Computed values

Formula & Space group & Method & Remark & Enthalpy of mixing ΔH_mix from the I4/mmm end members Ta₂W₂Ru and Ta₂W₂Cu [meV per atom] \\
\hline
RuCuW₄Ta₄ & Cmmm & LDA & doubtful: it includes the strain energy of another functional's geometry & 24.15 \\